DFT results

otherwise clean Si(001)-2×1, reaction SiHCl* → Si* + HCl(g) (elimination from an adsorbed fragment; the group's Cl leaves with one of its own H atoms) bridging the two atoms of one dimer (Si and Si), 2.36 nm² cell by RPBE//r2SCAN+rVV10 (remark: not checked against measurements) -> reaction energy (to the separated products) 2.09 eV
gas-phase reaction Zr(MeCp)(OiPr)3 → Zr(MeCp)(OiPr)2 + OiPr by a collision-limit estimate on ωB97M-V//PBE0-D3(BJ) (remark: not checked against measurements) -> log10 of an upper bound on the high-pressure rate constant in s⁻¹ (200 °C) -30.2, log10 of an upper bound on the high-pressure rate constant in s⁻¹ (300 °C) -21.4, log10 of an upper bound on the high-pressure rate constant in s⁻¹ (400 °C) -15.3
InGaZnO₄ (space group P2/m, #10), oxygen-site sulfur (SO), Ga and Zn ordered in rows, charge +1, spin 1/2, on the O site with 2 Ga and 2 Zn at a mean 2.03 Å, about Cs symmetry, nucleus: O with 1 Zn at 1.95 Å and 3 In at 2.17 to 2.18 Å, 2.94 Å from the atom with the most spin by PBEsol on HSE06 geometries (remark: this charge is never the stable one) -> isotropic ¹⁷O hyperfine coupling a -10.8 MHz, axial ¹⁷O hyperfine coupling b (A∥ = a + 2b) -12.5 MHz, quadrupole coupling eQVzz/h of ¹⁷O -0.91 MHz, net spin on the atom (in its Voronoi cell) 0.078 electrons
bare TiSi₂ (001) substrate (C54 phase), Cl atom (in Cl4Ta; bonded to Ta) of reacted TaCl5 (split into Cl4Ta (on Si and Ti) and Cl (on Ti)), at a coverage of 0.64/nm² by r2SCAN on r2SCAN+rVV10 geometries (remark: the thin slab distorts; the surface is metastable, as it has a lower form; other products may be lower) -> Bader charge of Cl (ground state) -0.66 e, Bader charge of Cl (with the core hole, counting its charge) -0.04 e, adsorbate's gain of Bader electrons with the core hole (which overstates the charge transfer) 0.62
amorphous CaMgSi2O6, reaction Mg-O + H2O → Mg-OH + H-O of one molecule with one Mg-O bond, at one 2.02 Å bond picked for a low transition state and for a low product, with the attacked Mg bonded to 5 O, and the leaving O to 1 Si, 1 Mg and 1 Ca at angles of 88° and 118° to the bond by r2SCAN+rVV10 (remark: this method missed its lab check on reaction energies; a learned potential made the glass; other bonds change too; the search is unsure in glasses with a metal; the attacked bond doesn't fully break; includes a lasting rearrangement of the glass) -> reaction energy (from the free gas and the empty glass, negative if favourable) -1.21 eV
monoclinic ZrO₂ (space group P2₁/c, #14), carbon–carbon complex (CO–CO), charge +2, at a 3-fold site of O, C1 symmetry, atom: the other of the defect's two C, with 1 C and 3 Zr as neighbours by r2SCAN meta-GGA (remark: the structure may be metastable in r2SCAN) -> on-site force constant (stiffest axis, with all other atoms held) 83.4 eV/Å², on-site force constant (middle axis, with all other atoms held) 8.34 eV/Å², on-site force constant (softest axis, with all other atoms held) 6.36 eV/Å²
the reaction Ti(N(CH3)2)(NH2)* → Ti(N(CH3)2)(NH)* + H* on N/Ti-terminated TiN(100) by harmonic transition-state theory on rev-vdW-DF2 (remark: this method missed its lab check on barriers; the barrier may be too low, as DFT didn't follow the whole path) -> log10 of the forward rate constant in s⁻¹ (200 °C) 5.7, log10 of the forward rate constant in s⁻¹ (300 °C) 6.9, log10 of the forward rate constant in s⁻¹ (400 °C) 7.8, log10 of the backward rate constant in s⁻¹ (300 °C, per site at unit coverages) 11.5
the gas-phase dissociation CdMe → Cd + CH3 by PBE0-D3(BJ)//ωB97X-D3(BJ) (remark: not checked against measurements) -> bond dissociation energy at 0 K 0.46 eV
a-InGaO (In:Ga = 1:1), O atom (bonded to 2 In and 1 Ga; 2.90 Å from the defect) at an O vacancy holding one H (charge -1; as H on metal; the missing O was bonded to 2 In and 1 Ga; nearest metals In at 1.8 Å, In at 2.1 Å, Ga at 2.1 Å, In at 3.7 Å and Ga at 3.7 Å) by r2SCAN meta-GGA (remark: such values missed their lab check; a learned potential made the glass; metals trap two of the electrons, and in HSE06 such forms are almost never as stable as charge +1) -> quadrupole coupling C_Q of ¹⁷O 5.49 MHz, field-gradient asymmetry η 0.26
β-Si₃N₄ (space group P6₃/m, #176), silicon-site phosphorus (PSi), charge -2, spin 1/2, about C1 symmetry, nucleus: Si with 4 N at 1.72 to 1.75 Å, 2.59 Å from the atom with the most spin by PBEsol on HSE06 geometries (remark: this charge is never the stable one) -> net spin on the atom (in its Voronoi cell) 0.046 electrons
Al(Me-amd)I2* → Al(Me-amd)I* + I* on the Al/Sc-terminated Al₃Sc(111) surface, Me-amd: N,N'-dimethylacetamidinate by r2SCAN+rVV10//rev-vdW-DF2 (remark: this method puts whole depositions too far uphill; an adsorbate has partly split) -> reaction energy (each species adsorbed separately) -0.20 eV
Ir(111) with one fcc-bound O atom per four top-layer Ir atoms (2×2 periodicity), C atom (in C2H5O; bonded to 3 H and C) of reacted Si(OEt)4 (split into C6H15O3Si (on Ir and O) and C2H5O (on Ir)), at a coverage of 0.98/nm² by r2SCAN+rVV10 (remark: other products may be lower) -> bond length C-H 1.09 Å, bond length C-C 1.52 Å, height above the adsorbate-free surface's top heavy atom 2.2 Å